LAK on r²SCAN geometries predicts that an O atom (bonded to 2 In and 1 Ga; 3.33 Å from the defect) at interstitial H (charge -1; as a hydroxyl; nearest metals Ga at 2.5 Å, Zn at 2.7 Å, In at 3.0 Å, In at 3.2 Å and Zn at 3.6 Å) in amorphous InGaZnO<sub>4</sub> (remark: such values missed their lab check; a learned potential made the glass; metals trap two of the electrons, and in HSE06 such forms are almost never as stable as charge +1; includes a lasting rearrangement of the glass) has a C_Q (e²qQ/h) of ¹⁷O of 5.16 MHz.